DFT results

When Ti3Nb (Pmmn) is calculated with r²SCAN, the net transport spin polarization along the majority-spin direction is 0.00 %, the minimum plasma frequency over all directions is 3.80 eV, the intraband plasma frequency maximised over crystal directions is 4.18 eV, the ρ0λ is 10.0 10⁻¹⁶ Ω m², the best-axis ρλ product is 8.7 10⁻¹⁶ Ω m² and the resistivity–mean free path product along the least favorable axis is 11.1 10⁻¹⁶ Ω m².

We ran r²SCAN+rVV10 on Ca4GaSi3 (Pmm2, No. 25) and found that its net transport spin polarization along the majority-spin direction is 0.00 %, its vF (rms) is 5.12 10⁵ m/s, its minimum plasma frequency over all directions is 0.66 eV, its ρ0λ is 43.6 10⁻¹⁶ Ω m², its best-axis ρλ product is 23.2 10⁻¹⁶ Ω m² and its resistivity–mean free path product along the least favorable axis is 409.4 10⁻¹⁶ Ω m².

We ran r²SCAN on Zr2ZnN (Cmcm, No. 63) and found that its net transport spin polarization along the majority-spin direction is 0.00 %, its minimum plasma frequency over all directions is 2.32 eV, its intraband plasma frequency maximised over crystal directions is 4.15 eV, its ρ0λ is 18.5 10⁻¹⁶ Ω m², its best-axis ρλ product is 10.4 10⁻¹⁶ Ω m² and its resistivity–mean free path product along the least favorable axis is 36.9 10⁻¹⁶ Ω m².

When Co2Ge3 (C2/c) is calculated with r²SCAN, the net transport spin polarization along the majority-spin direction is -9 %, the minimum plasma frequency over all directions is 1.47 eV, the intraband plasma frequency maximised over crystal directions is 1.79 eV, the ρ0λ is 44.2 10⁻¹⁶ Ω m², the best-axis ρλ product is 39.9 10⁻¹⁶ Ω m² and the resistivity–mean free path product along the least favorable axis is 54.1 10⁻¹⁶ Ω m².

When Th5BS4 (I4/m, No. 87) is calculated with r²SCAN, the net transport spin polarization along the majority-spin direction is 0.00 %, the minimum plasma frequency over all directions is 3.64 eV, the intraband plasma frequency maximised over crystal directions is 5.01 eV, the ρ0λ is 17.2 10⁻¹⁶ Ω m², the best-axis ρλ product is 12.5 10⁻¹⁶ Ω m² and the resistivity–mean free path product along the least favorable axis is 21.1 10⁻¹⁶ Ω m².

We ran r²SCAN+rVV10 on Sr4GaSi3 (Pmm2, No. 25) and found that its net transport spin polarization along the majority-spin direction is 0.00 %, its vF (rms) is 4.64 10⁵ m/s, its minimum plasma frequency over all directions is 0.37 eV, its ρ0λ is 49.9 10⁻¹⁶ Ω m², its best-axis ρλ product is 30.2 10⁻¹⁶ Ω m² and its plasma frequency along the a axis is 2.58 eV.

We ran r²SCAN+rVV10 on GeSiTe3 (P-31m, No. 162) and found that its net transport spin polarization along the majority-spin direction is 0.00 %, its vF (rms) is 4.05 10⁵ m/s, its minimum plasma frequency over all directions is 2.28 eV, its ρ0λ is 32.6 10⁻¹⁶ Ω m², its best-axis ρλ product is 31.0 10⁻¹⁶ Ω m² and its resistivity–mean free path product along the least favorable axis is 36.5 10⁻¹⁶ Ω m².

When ScMo (Pm-3m, No. 221) is calculated with r²SCAN, the net transport spin polarization along the majority-spin direction is 0.00 %, the minimum plasma frequency over all directions is 5.93 eV, the intraband plasma frequency maximised over crystal directions is 5.93 eV, the ρ0λ is 6.5 10⁻¹⁶ Ω m², the best-axis ρλ product is 6.5 10⁻¹⁶ Ω m² and the resistivity–mean free path product along the least favorable axis is 6.5 10⁻¹⁶ Ω m².

We ran r²SCAN on MgHf2N3 (Immm, No. 71) and found that its net transport spin polarization along the majority-spin direction is 0.00 %, its minimum plasma frequency over all directions is 4.58 eV, its intraband plasma frequency maximised over crystal directions is 5.92 eV, its ρ0λ is 14.8 10⁻¹⁶ Ω m², its best-axis ρλ product is 11.7 10⁻¹⁶ Ω m² and its resistivity–mean free path product along the least favorable axis is 18.8 10⁻¹⁶ Ω m².

When Cu2In3 (P-3m1, No. 164) is calculated with r²SCAN, the net transport spin polarization along the majority-spin direction is 0.00 %, the minimum plasma frequency over all directions is 7.38 eV, the intraband plasma frequency maximised over crystal directions is 7.69 eV, the ρ0λ is 10.0 10⁻¹⁶ Ω m², the best-axis ρλ product is 9.9 10⁻¹⁶ Ω m² and the resistivity–mean free path product along the least favorable axis is 10.2 10⁻¹⁶ Ω m².

When YSiB (P-6m2, No. 187) is calculated with r²SCAN, the net transport spin polarization along the majority-spin direction is 0.00 %, the minimum plasma frequency over all directions is 3.59 eV, the intraband plasma frequency maximised over crystal directions is 3.70 eV, the ρ0λ is 27.7 10⁻¹⁶ Ω m², the best-axis ρλ product is 26.8 10⁻¹⁶ Ω m² and the resistivity–mean free path product along the least favorable axis is 28.2 10⁻¹⁶ Ω m².

We ran r²SCAN+rVV10 on AgAsSe2 (R-3m, No. 166) and found that its net transport spin polarization along the majority-spin direction is 0.00 %, its vF (rms) is 2.75 10⁵ m/s, its minimum plasma frequency over all directions is 0.31 eV, its plasma frequency along the a axis is 0.37 eV, its unscreened plasma frequency along b is 0.37 eV and its plasma frequency ωp along c is 0.31 eV.

We ran r²SCAN on shandite-type Ni3Sn2S2 and found that its net transport spin polarization along the majority-spin direction is 0.00 %, its minimum plasma frequency over all directions is 2.29 eV, its intraband plasma frequency maximised over crystal directions is 3.65 eV, its ρ0λ is 20.7 10⁻¹⁶ Ω m², its best-axis ρλ product is 17.3 10⁻¹⁶ Ω m² and its resistivity–mean free path product along the least favorable axis is 34.7 10⁻¹⁶ Ω m².

When LaRh6Si4 (P-6m2, No. 187) is calculated with r²SCAN, the net transport spin polarization along the majority-spin direction is 0.00 %.

We ran r²SCAN on Hf5N2 (C2/c, No. 15) and found that its net transport spin polarization along the majority-spin direction is 0.00 %, its minimum plasma frequency over all directions is 2.12 eV, its intraband plasma frequency maximised over crystal directions is 2.35 eV, its ρ0λ is 25.0 10⁻¹⁶ Ω m², its best-axis ρλ product is 22.1 10⁻¹⁶ Ω m² and its resistivity–mean free path product along the least favorable axis is 27.3 10⁻¹⁶ Ω m².

We ran r²SCAN on Mo5B3 (I4/mcm, No. 140) and found that its net transport spin polarization along the majority-spin direction is 0.00 %, its minimum plasma frequency over all directions is 5.37 eV, its intraband plasma frequency maximised over crystal directions is 5.96 eV, its ρ0λ is 9.0 10⁻¹⁶ Ω m², its best-axis ρλ product is 8.2 10⁻¹⁶ Ω m² and its resistivity–mean free path product along the least favorable axis is 9.4 10⁻¹⁶ Ω m².